First-principles data

Compound  Symmetry  Case  Functional  Result
MgZnO2  Pmc21  Pd on Mg's site, an ordered alloy  r2SCAN  dNN(Pd–O) at q = +2 2.02 angstrom; palladium displacement from the lattice site in the +2 charge state 0.33 angstrom; dNN(Pd–O) at q = +1 2.06 angstrom; palladium displacement from the lattice site in the +1 charge state 0.03 angstrom; dNN(Pd–O) at q = 0 2.15 angstrom; palladium displacement from the lattice site in the 0 charge state 0.20 angstrom
ferroelectric lithium tantalate  -  palladium-on-tantalum substitution (Pd_Ta)  r2SCAN  dNN(Pd–O) at q = -1 2.00 angstrom; palladium displacement from the lattice site in the -1 charge state 0.11 angstrom; dNN(Pd–O) at q = -2 2.02 angstrom; palladium displacement from the lattice site in the -2 charge state 0.11 angstrom; dNN(Pd–O) at q = -3 2.14 angstrom; palladium displacement from the lattice site in the -3 charge state 0.11 angstrom
tetragonal hafnium silicate  I41/amd  palladium-on-silicon substitution (Pd_Si)  HSE06  dNN(Pd–O) at q = -2 1.88 angstrom; palladium displacement from the lattice site in the -2 charge state 0.68 angstrom; dNN(Pd–O) at q = -3 1.95 angstrom; palladium displacement from the lattice site in the -3 charge state 0.85 angstrom; dNN(Pd–O) at q = -4 1.98 angstrom; palladium displacement from the lattice site in the -4 charge state 0.86 angstrom